Calculated properties

When tetragonal CdAs2 (cadmium diarsenide) in I4_122 is calculated with HSE06 hybrid DFT, the theoretical energy band gap is 0.92 eV. Measurements on CdAs2 (I4122) find a band gap of 1.0 eV (approximate value, crystalline).
When a (0001)-oriented surface of trigonal Ni3Pt13Cu2 intermetallic in P31m (slab: large) is calculated with RPBE, the RPBE-calculated oxygen adsorption energy ΔE_O* is 1.70 eV, the RPBE adsorption energy of OH is 1.07 eV and the ΔE_O* − ΔE_OH* from RPBE is 0.62 eV.
We ran r2SCAN meta-GGA on orthorhombic Cs2Rh3Se4 (cesium rhodium selenide) in Fmmm and found that its shear modulus is 12 GPa and its Young's modulus E is 30 GPa.
When tetragonal Ba6Bi3O2 (barium bismuth oxide) in I4/mmm is calculated with r2SCAN+rVV10, the volume per atom is 36.3 Å^3/atom.
We ran r2SCAN+rVV10 on monoclinic In2Se5 (indium selenide) in Cc and found that its shear modulus is 10 GPa and its Young's modulus E is 26 GPa.
We ran r2SCAN+rVV10 on monoclinic HfTaSe4 (hafnium tantalum selenide) in P2_1/m and found that its density ρ is 7.96 g/cc, its energy relative to competing phases is 34 meV/atom, its cohesive energy per atom is 5.51 eV atom⁻¹ and its density of states at the Fermi level is 0.33 per eV per atom.
When a (01-12)-oriented surface of rhombohedral Ag4CrSn3Te8 (silver chromium tin telluride) in R-3m is calculated with r2SCAN meta-GGA, the surface energy σ is 0.28 J/m^2.
We ran r2SCAN+rVV10 on hexagonal Ho3Er3Ta4B20 (holmium erbium tantalum boride) in P6/mmm and found that its density ρ is 10.30 g/cc, its energy relative to competing phases is 4 meV/atom and its density of states at the Fermi level is 0.14 per eV per atom.
We ran r2SCAN meta-GGA on monoclinic Fe5SiN6 in C2 and found that its volume per atom is 10.7 Å^3/atom.
We ran r2SCAN meta-GGA on trigonal PbNd6Ge2S14 in P3 and found that its shear modulus is 34 GPa and its Young's modulus E is 87 GPa.
When a neutral vacancy on the O sublattice in hexagonal InAs2O6 in P6_3 (O-rich conditions) is calculated with HSE06 hybrid DFT, the defect formation energy is 2.33 eV.
We ran r2SCAN+rVV10 on the monoclinic Cd30SnSe21S11 (100) surface in Cm (remark: may be polar) and found that its surface energy σ is 0.57 J/m^2.
When UPt6Al in Cmmm is calculated with r2SCAN meta-GGA, the volume per atom is 16.3 Å^3/atom.
When triclinic CuVMoTeO8 in P-1 is calculated with r2SCAN meta-GGA, the incompressibility is 32 GPa.
When tetragonal Cu2ZnGeSe4 (CZGSe) in I-4 is calculated with r2SCAN+rVV10, the shear modulus is 30 GPa and the Young's modulus E is 80 GPa.
When Ba12Zn11PdZr2S28 in Cm is calculated with HSEsol, the theoretical energy band gap is 1.50 eV.